{"formula": "orthorhombic PbSnNF", "sg": "Pmm2", "case": "free-standing 2D crystal, 1-layer", "xc": "rev-vdW-DF2", "remark": "doubtful", "valence band maximum below the vacuum level [eV]": 5.08}
{"formula": "ε-Cu3Sn", "sg": "Pmmn", "case": "(100) surface, 8.5 Å film", "xc": "DFT (PBEsol)", "⟨dNN⟩ [Å]": 2.598, "film thickness measured between the outermost atomic centers [Å]": 6.773, "separation of the closest pair of atoms [Å]": 2.552}
{"formula": "D022 NbAl3", "case": "vanadium-for-Nb substitution, 1 in every 9 substituted", "xc": "DFT (PBEsol)", "ΔE_sub [eV]": 0.68}
{"formula": "orthorhombic ordered TaW0.5Mo0.5Si4", "sg": "Cmm2", "xc": "DFT (r2SCAN)", "DOS near EF (about ±0.4 eV) [states/eV per atom]": 0.230}